First-principles data

Q: What does G0W0 from r²SCAN give for SnNbO3F (Cc, monoclinic)?
A: The calculated excess of the least direct gap over the band gap by G0W0, before the exciton is 0.00 eV.

Task: estimate the G0W0 from r²SCAN result for Rb3K(BF4)4 (Pm).
Answer: calculated excess of the least direct gap over the band gap by G0W0, before the exciton 0.00 eV

Task: estimate the G0W0 from r²SCAN result for NaScGeS4 (Pnma, orthorhombic).
Answer: calculated excess of the least direct gap over the band gap by G0W0, before the exciton 0.07 eV

Task: estimate the G0W0 from r²SCAN result for C28H2O10N28S4 (C2/m, monoclinic).
Answer: calculated excess of the least direct gap over the band gap by G0W0, before the exciton 0.00 eV